First-principles data

## Cu₃Ge [Pmmn, #59], slip along [100] on the (010) plane, 2.08 Å separation of the atomic planes across the slip cut, lattice constants a > c > b
LDA on r2SCAN geometries results
remark: not checked against measurements
unstable SFE with out-of-plane relaxation only: 661 mJ/m²

## Mg [P6₃/mmc, #194], 1/3[21̄1̄0](0001) slip
RPBE on r2SCAN geometries results
remark: not checked against measurements
unstable stacking-fault energy, also relaxed sideways: 88.4 mJ/m²

## ZnO [P63mc], slip by 1/3[-12-10] on (10-10), between atomic planes 1.87 Å apart, with 2×10²⁰ free electrons per cm³
LDA on r2SCAN geometries results
remark: not checked against measurements
unstable SFE with out-of-plane relaxation only: 1154 mJ/m²

## ZnTe [F-43m], slip by 1/6[11-2] on (111), in the glide set, with 10×10²⁰ free holes per cm³
HSE06 on r2SCAN geometries results
remark: not checked against measurements
unstable SFE with out-of-plane relaxation only: 485 mJ/m²
generalized stacking fault energy (GSFE) at the end of the slip path, relaxed only normal to the fault plane: 13.6 mJ/m²

## InAs [F4̄3m, #216], 1/2[11̄0](111) slip, glide set
LDA on r2SCAN geometries results
remark: not checked against measurements
unstable stacking-fault energy, also relaxed sideways: 1093 mJ/m²

## AlAs [F-43m], slip by 1/2[1-10] on (111), in the shuffle set, under 2% compressive biaxial strain in the plane
LDA on r2SCAN geometries results
remark: not checked against measurements
unstable stacking-fault energy, also relaxed sideways: 861 mJ/m²

## BeO [P6₃mc, #186], 1/3[1̄1̄23](112̄2) slip, d = 0.86 Å between the atomic planes on either side of the cut
LDA on r2SCAN geometries results
remark: not checked against measurements
unstable stacking-fault energy, also relaxed sideways: 3172 mJ/m²

## InSb [F4̄3m, #216], 1/2[11̄0](111) slip, shuffle-type slip, both in-plane axes shortened by 2%
PBEsol on r2SCAN geometries results
remark: not checked against measurements
unstable stacking-fault energy, also relaxed sideways: 486 mJ/m²

## CaF₂ [Fm3̄m, #225], 1/2[11̄0](111) slip, slip between the closely spaced atomic planes, d = 0.79 Å
HSE06 on r2SCAN geometries results
remark: not checked against measurements; the crystal is soft or unstable, so it depends on the cell's height
unstable SFE with out-of-plane relaxation only: 2264 mJ/m²

## MoP [P-6m2], slip by 1/3[11-20] on (0001)
RPBE on r2SCAN geometries results
remark: not checked against measurements
unstable SFE with out-of-plane relaxation only: 2266 mJ/m²

## AlN [P6₃mc, #186], 1/3[1̄21̄0](101̄0) slip, 1.75 Å between the planes across the cut, 3% out-of-plane compressive strain, constant-stress enthalpy including the work done against the normal load
LDA on r2SCAN geometries results
remark: not checked against measurements
unstable SFE with out-of-plane relaxation only: 2808 mJ/m²

## In [I4/mmm], slip by [010] on (001)
RPBE on r2SCAN geometries results
remark: not checked against measurements
unstable SFE with out-of-plane relaxation only: 43.7 mJ/m²

## WSi₂ [I4/mmm, #139], slip along [100] on the (013) plane, d = 2.00 Å between the atomic planes on either side of the cut
RPBE on r2SCAN geometries results
remark: not checked against measurements
unstable SFE with out-of-plane relaxation only: 2877 mJ/m²

## ZrN [Fm-3m], slip by 1/2[1-10] on (110), under 3% compressive strain along the plane's normal, counting the work against that constant stress
DFT-r2SCAN results
remark: not checked against measurements
unstable SFE with out-of-plane relaxation only: 2011 mJ/m²
position of the unstable stacking fault as a fraction of the slip vector (normal relaxation only): 0.5
theoretical shear strength from the maximum slope of the γ-surface slip path, with relaxation only perpendicular to the slip plane: 29.37 GPa

## CdS [P6₃mc, #186], 1/3[11̄00](0001) slip, glide set, biaxially compressed by 2% parallel to the slip plane
LDA on r2SCAN geometries results
remark: not checked against measurements
unstable SFE with out-of-plane relaxation only: 745 mJ/m²
generalized stacking fault energy (GSFE) at the end of the slip path, relaxed only normal to the fault plane: 8.6 mJ/m²

## Cu [Fm3̄m, #225], 1/6[112̄](111) slip, 3% tensile strain normal to the plane, including the work done against the constant normal stress
RPBE on r2SCAN geometries results
remark: not checked against measurements
unstable SFE with out-of-plane relaxation only: 108 mJ/m²
generalized stacking fault energy (GSFE) at the end of the slip path, relaxed only normal to the fault plane: 28.5 mJ/m²

## TiSi2 [Cmcm], slip by [001] on (010), between atomic planes 1.58 Å apart, axes a < c < b
PBEsol on r2SCAN geometries results
remark: not checked against measurements
unstable SFE with out-of-plane relaxation only: 2501 mJ/m²

## ZnS [P63mc], slip by 1/3[-12-10] on (10-10), between atomic planes 2.20 Å apart
DFT-r2SCAN results
remark: not checked against measurements
unstable SFE with out-of-plane relaxation only: 929 mJ/m²
position of the unstable stacking fault as a fraction of the slip vector (normal relaxation only): 0.5
theoretical shear strength from the maximum slope of the γ-surface slip path, with relaxation only perpendicular to the slip plane: 8.39 GPa

## TiO₂ [P4₂/mnm, #136], slip along [100] on the (001) plane, d = 1.48 Å between the atomic planes on either side of the cut
PBEsol on r2SCAN geometries results
remark: not checked against measurements; the crystal is soft or unstable, so it depends on the cell's height; the crystal came apart on this path, so it's no barrier to slip
unstable SFE with out-of-plane relaxation only: 3175 mJ/m²

## GaSb [F-43m], slip by 1/2[1-10] on (111), in the shuffle set
HSE06 on r2SCAN geometries results
remark: not checked against measurements; the cell has little or no gap
unstable SFE with out-of-plane relaxation only: 1098 mJ/m²

## V [Im-3m], slip by 1/2[1-11] on (110), under 3% compressive strain along the plane's normal, counting the work against that constant stress
DFT-r2SCAN results
remark: not checked against measurements
unstable SFE with out-of-plane relaxation only: 815 mJ/m²
position of the unstable stacking fault as a fraction of the slip vector (normal relaxation only): 0.5
theoretical shear strength from the maximum slope of the γ-surface slip path, with relaxation only perpendicular to the slip plane: 9.92 GPa

## Ga2O3 [C2/m], slip by [010] on (-201), between atomic planes 1.07 Å apart, axes b < c < a
DFT-r2SCAN results
remark: not checked against measurements
unstable SFE with out-of-plane relaxation only: 1365 mJ/m²
position of the unstable stacking fault as a fraction of the slip vector (normal relaxation only): 0.5
theoretical shear strength from the maximum slope of the γ-surface slip path, with relaxation only perpendicular to the slip plane: 14.77 GPa

## GaN [F4̄3m, #216], 1/2[11̄0](111) slip, shuffle set
DFT-r2SCAN results
remark: not checked against measurements
unstable SFE with out-of-plane relaxation only: 2528 mJ/m²
position of the unstable stacking fault as a fraction of the slip vector (normal relaxation only): 0.5
theoretical shear strength from the maximum slope of the γ-surface slip path, with relaxation only perpendicular to the slip plane: 26.05 GPa

## Zr [P6₃/mmc, #194], 1/3[1̄21̄0](101̄0) slip
DFT-r2SCAN results
remark: not checked against measurements
unstable SFE with out-of-plane relaxation only: 239 mJ/m²
position of the unstable stacking fault as a fraction of the slip vector (normal relaxation only): 0.33
theoretical shear strength from the maximum slope of the γ-surface slip path, with relaxation only perpendicular to the slip plane: 3.23 GPa

## SiC [P63mc], slip by 1/3[2-1-10] on (0001), 4H polytype, in the shuffle set, with 2×10²⁰ free electrons per cm³
LDA on r2SCAN geometries results
remark: not checked against measurements
unstable SFE with out-of-plane relaxation only: 3922 mJ/m²

## V₂AlC [P6₃/mmc, #194], 1/3[112̄0](0001) slip, d = 2.16 Å between the atomic planes on either side of the cut
PBEsol on r2SCAN geometries results
remark: not checked against measurements
unstable SFE with out-of-plane relaxation only: 1740 mJ/m²

## Al₂O₃ [R3̄c, #167], 1/3[21̄1̄0](011̄2) slip, d = 1.35 Å between the atomic planes on either side of the cut
DFT-r2SCAN results
remark: not checked against measurements; a relaxation didn't converge; the crystal came apart on this path, so it's no barrier to slip
unstable SFE with out-of-plane relaxation only: 4649 mJ/m²
position of the unstable stacking fault as a fraction of the slip vector (normal relaxation only): 0.44
theoretical shear strength from the maximum slope of the γ-surface slip path, with relaxation only perpendicular to the slip plane: 43.59 GPa

## CdTe [F4̄3m, #216], 1/2[11̄0](111) slip, on the shuffle plane, slip plane stretched equibiaxially by 2%
PBEsol on r2SCAN geometries results
remark: not checked against measurements
unstable stacking-fault energy, also relaxed sideways: 418 mJ/m²

## MoC [P-6m2], slip by 1/3[2-1-10] on (01-11)
RPBE on r2SCAN geometries results
remark: not checked against measurements
unstable SFE with out-of-plane relaxation only: 2769 mJ/m²

## InP [F4̄3m, #216], 1/6[112̄](111) slip, slip between the narrowly spaced planes (glide set), 10×10²⁰ valence-band holes per cubic centimetre
LDA on r2SCAN geometries results
remark: not checked against measurements
unstable SFE with out-of-plane relaxation only: 992 mJ/m²
generalized stacking fault energy (GSFE) at the end of the slip path, relaxed only normal to the fault plane: 21.4 mJ/m²

## Si [Fd3̄m, #227], 1/6[112̄](111) slip, glide set, ε⊥ = +3% (tension positive), work against the corresponding fixed normal stress included
LDA on r2SCAN geometries results
remark: not checked against measurements
unstable SFE with out-of-plane relaxation only: 1619 mJ/m²
generalized stacking fault energy (GSFE) at the end of the slip path, relaxed only normal to the fault plane: 19.3 mJ/m²

## PdGe [Pnma, #62], slip along [100] on the (010) plane, glide-plane interlayer distance 1.78 Å, b the shortest and c the longest cell axis
PBEsol on r2SCAN geometries results
remark: not checked against measurements
unstable SFE with out-of-plane relaxation only: 1317 mJ/m²